Computed values

HSE06+D3(BJ) predicts that SnHf2S2Se4 (space group C2, monoclinic) has a lowest zone-center optical phonon frequency (negative if imaginary) of 45.03 cm-1. HSE06 hybrid DFT gives TiZnGa2 (space group C2/m, monoclinic) a theoretical band-gap energy of 0.0 eV.